First-principles data

tetragonal InGa2 (space group I4/mmm)
functional: r2SCAN+SOC
volume per atom: 20.7 A^3/atom